With LDA, we obtain for Bi4Se4IBr2Cl in Cm (remark: doubtful: it includes the strain energy of another functional's geometry) an E$_{mix}$ (ref. Bi$_{2}$Se$_{2}$IBr and Bi$_{2}$Se$_{2}$BrCl, both Pm) of 3.439 meV per atom.